{"compound": "amorphous mixed oxide of indium, gallium and zinc in the atomic proportions 2:1:3", "system": "Zn atom (bonded to 4 O; 2.68 Å from the defect) at interstitial H (charge -1; as H on metal; nearest metals Zn at 1.7 Å, Zn at 1.7 Å, Zn at 2.5 Å, Zn at 2.7 Å and In at 3.0 Å)", "method": "LAK on r2SCAN geometries", "remark": "such values missed their lab check; a learned potential made the glass; usually not the lowest form at this charge; includes a lasting rearrangement of the glass", "C_Q(⁶⁷Zn) [MHz]": 16.1}
{"compound": "gallium zinc oxide (amorphous, 5 Ga per 1 Zn)", "system": "Zn atom (bonded to 3 O; to 4 O without the defect; 1.59 Å from the defect) at an O vacancy (charge 0; the missing O was bonded to 2 Ga and 1 Zn; nearest metals Zn at 1.6 Å, Ga at 1.7 Å, Ga at 1.7 Å, Ga at 3.2 Å and Ga at 3.7 Å)", "method": "LAK on r2SCAN geometries", "remark": "such values missed their lab check; a learned potential made the glass", "C_Q(⁶⁷Zn) [MHz]": 23.4}
{"compound": "amorphous mixed oxide of indium, gallium and zinc in the atomic proportions 1:1:2", "system": "Zn atom (bonded to 4 O; 3.07 Å from the defect) at interstitial H (charge +1; as a hydroxyl; nearest metals Zn at 2.5 Å, Zn at 2.5 Å, In at 2.7 Å, In at 2.7 Å and In at 2.7 Å)", "method": "DFT (r2SCAN)", "remark": "such values missed their lab check; a learned potential made the glass; includes a lasting rearrangement of the glass", "C_Q(⁶⁷Zn) [MHz]": 44.2, "electric field gradient asymmetry parameter": 0.38}
{"compound": "amorphous mixed oxide of indium, gallium and zinc in the atomic proportions 1:4:1", "system": "Zn atom (bonded to 5 O; 3.35 Å from the defect) at interstitial H (charge -1; as H on metal; nearest metals Ga at 1.6 Å, Ga at 1.6 Å, Ga at 2.5 Å, Ga at 3.1 Å and Ga at 3.3 Å)", "method": "DFT (r2SCAN)", "remark": "such values missed their lab check; a learned potential made the glass; usually not the lowest form at this charge; includes a lasting rearrangement of the glass; the sign means little, as η is near 1", "C_Q(⁶⁷Zn) [MHz]": -14.1, "electric field gradient asymmetry parameter": 0.93}
{"compound": "amorphous InGaZnO₄ quenched at 3 K/ps", "system": "Zn atom (bonded to 4 O; 3.51 Å from the defect) at an O vacancy with one H 3.6 Å away (charge -1; as H on metal; the missing O was bonded to 2 In and 1 Zn; the metals nearest to the vacant site are Zn at 1.4 Å, Ga at 1.5 Å, In at 2.4 Å, Zn at 2.9 Å and Zn at 3.5 Å)", "method": "LAK on r2SCAN geometries", "remark": "such values missed their lab check; a learned potential made the glass; metals trap two of the electrons, and in HSE06 such forms are almost never as stable as charge +1", "C_Q(⁶⁷Zn) [MHz]": 33.6}
{"compound": "gallium zinc oxide (amorphous, 1 Ga per 2 Zn)", "system": "Zn atom (bonded to 4 O; 3.59 Å from the defect) at an O vacancy holding one H (charge -1; as H on metal; the missing O was bonded to 3 Ga; nearest metals Ga at 1.5 Å, Ga at 1.9 Å, Ga at 2.0 Å, Zn at 2.5 Å and Zn at 3.4 Å)", "method": "DFT (r2SCAN)", "remark": "such values missed their lab check; a learned potential made the glass; it may ionize in a larger cell; metals trap two of the electrons, and in HSE06 such forms are almost never as stable as charge +1; the sign means little, as η is near 1", "C_Q(⁶⁷Zn) [MHz]": 24.3, "electric field gradient asymmetry parameter": 0.91}
{"compound": "gallium zinc oxide (amorphous, 2 Ga per 1 Zn)", "system": "Zn atom (bonded to 4 O; to 5 O without the defect; 2.11 Å from the defect) at an O vacancy (charge +2; the missing O was bonded to 2 Ga and 1 Zn; nearest metals Ga at 2.1 Å, Zn at 2.1 Å, Ga at 2.5 Å, Zn at 2.8 Å and Ga at 3.1 Å)", "method": "LAK on r2SCAN geometries", "remark": "such values missed their lab check; a learned potential made the glass; includes a lasting rearrangement of the glass; the sign means little, as η is near 1", "C_Q(⁶⁷Zn) [MHz]": 19.9}
{"compound": "amorphous In-Ga-Zn oxide (In:Ga:Zn = 3:1:2)", "system": "Zn atom (bonded to 4 O; 2.67 Å from the defect) at interstitial H (charge -1; as a hydroxyl; nearest metals In at 2.5 Å, In at 2.6 Å, Zn at 2.6 Å, Zn at 2.7 Å and Zn at 2.7 Å)", "method": "DFT (r2SCAN)", "remark": "such values missed their lab check; a learned potential made the glass; metals trap two of the electrons, and in HSE06 such forms are almost never as stable as charge +1; includes a lasting rearrangement of the glass", "C_Q(⁶⁷Zn) [MHz]": -21.6, "electric field gradient asymmetry parameter": 0.77}
{"compound": "indium zinc oxide (amorphous, 1 In per 3 Zn)", "system": "Zn atom (bonded to 4 O at 1.92 to 2.00 Å), no defects, quench #6", "method": "HSE06 on r2SCAN geometries", "remark": "such values missed their lab check; a learned potential made the glass", "C_Q(⁶⁷Zn) [MHz]": -16.8}
{"compound": "amorphous mixed oxide of indium, gallium and zinc in the atomic proportions 1:3:6", "system": "Zn atom (bonded to 4 O; 3.79 Å from the defect) at an O vacancy holding one H (charge -1; as H on metal; the missing O was bonded to 1 In, 1 Ga and 2 Zn; nearest metals Zn at 1.9 Å, Zn at 2.0 Å, Ga at 2.0 Å, In at 2.2 Å and Zn at 2.8 Å)", "method": "LAK on r2SCAN geometries", "remark": "such values missed their lab check; a learned potential made the glass; it may ionize in a larger cell; metals trap two of the electrons, and in HSE06 such forms are almost never as stable as charge +1", "C_Q(⁶⁷Zn) [MHz]": 27.0}
{"compound": "gallium zinc oxide (amorphous, 1 Ga per 1 Zn)", "system": "Zn atom (bonded to 5 O; 3.53 Å from the defect) at interstitial H (charge -1; as H on metal; nearest metals Zn at 1.6 Å, Zn at 1.8 Å, Ga at 3.1 Å, Ga at 3.2 Å and Zn at 3.3 Å)", "method": "DFT (r2SCAN)", "remark": "such values missed their lab check; a learned potential made the glass; usually not the lowest form at this charge", "C_Q(⁶⁷Zn) [MHz]": 17.2, "electric field gradient asymmetry parameter": 0.75}
{"compound": "indium zinc oxide (amorphous, 1 In per 5 Zn)", "system": "Zn atom (bonded to 4 O at 1.92 to 2.06 Å), no defects, quench #5", "method": "HSE06 on r2SCAN geometries", "remark": "such values missed their lab check; a learned potential made the glass", "C_Q(⁶⁷Zn) [MHz]": -18.4}
{"compound": "indium zinc oxide (amorphous, 1 In per 2 Zn)", "system": "Zn atom (bonded to 4 O; 2.69 Å from the defect) at an O vacancy with two H 4.3 Å away (charge 0; as two H on metals; the missing O was bonded to 4 In; the metals nearest to the vacant site are In at 2.2 Å, In at 2.7 Å, In at 2.7 Å, In at 2.9 Å and Zn at 3.0 Å)", "method": "DFT (r2SCAN)", "remark": "such values missed their lab check; a learned potential made the glass; includes a lasting rearrangement of the glass", "C_Q(⁶⁷Zn) [MHz]": -28.7, "electric field gradient asymmetry parameter": 0.74}
{"compound": "gallium zinc oxide (amorphous, 1 Ga per 5 Zn)", "system": "Zn atom (with a share of the trapped electrons; neighbours O at 2.01, 2.08 and 2.25 Å; nearest metal Zn at 2.52 Å; 2.78 Å from the defect) at interstitial H (charge -1; as a hydroxyl; nearest metals Zn at 2.5 Å, Zn at 2.5 Å, Zn at 2.8 Å, Zn at 2.9 Å and Ga at 3.0 Å)", "method": "LAK on r2SCAN geometries", "remark": "such values missed their lab check; a learned potential made the glass; metals trap two of the electrons, and in HSE06 such forms are almost never as stable as charge +1; includes a lasting rearrangement of the glass", "C_Q(⁶⁷Zn) [MHz]": -22.3, "electric field gradient asymmetry parameter": 0.35}
{"compound": "amorphous In-Zn oxide (In:Zn = 2:1)", "system": "Zn atom (bonded to 5 O at 1.99 to 2.20 Å), defect-free, quenched sample 7", "method": "DFT (r2SCAN)", "remark": "such values missed their lab check; a learned potential made the glass", "C_Q(⁶⁷Zn) [MHz]": -21.0, "electric field gradient asymmetry parameter": 0.83}
{"compound": "amorphous In-Ga-Zn oxide (In:Ga:Zn = 2:1:2)", "system": "Zn atom (bonded to 4 O; 2.61 Å from the defect) at an O vacancy (charge 0; the missing O was bonded to 2 In and 1 Zn; nearest metals In at 1.9 Å, Zn at 2.3 Å, Zn at 2.6 Å, In at 2.7 Å and Zn at 3.2 Å)", "method": "DFT (r2SCAN)", "remark": "such values missed their lab check; a learned potential made the glass; it may ionize in a larger cell; the sign means little, as η is near 1", "C_Q(⁶⁷Zn) [MHz]": -18.4, "electric field gradient asymmetry parameter": 0.94}